DFT results

[PBEsol on r2SCAN geometries] cubic HfC in No. 225, Ni diffusion via vacancies, replacing hafnium, with a hafnium-site vacancy as its partner (remark: the same calculation in r2SCAN missed its lab check; a lower path may be missing): extrinsic diffusion activation energy (fixed vacancy concentration) = 2.32 eV
[rev-vdW-DF2] loss of one O atom from adsorbed HCOOH to the Pt(111) surface, leaving CHOH* and O*: dTS(O-C), breaking bond = 2.21 Å, magnitude of the imaginary vibrational wavenumber at the saddle point, slab kept rigid = 247 cm-1, q_Bader(ads) at the TS = -0.37 e, ZPE correction to the forward barrier = -0.04 eV